Simulation summary

When CaSn2Sb (P4/mmm) is calculated with HSE06, the density of states within about 0.2 eV of the Fermi level is 0.446 states/eV per atom.
When SiGe (R3) (at 7.5 GPa) is calculated with r2SCAN, the lattice constant a is 9.350 Å, the lattice constant c is 5.727 Å, the density is 4.628 g/cm³, the mean distance to the nearest neighbour is 2.345 Å, the shortest distance from Ge to its first shell of neighbours is 2.346 Å and the longest distance from Ge to its first shell of neighbours is 2.416 Å.